First-principles data

crystal; space group; theory; atomic volume [Å3/atom]
ZnIn₄P₄Te; R3m; PBEsol; 26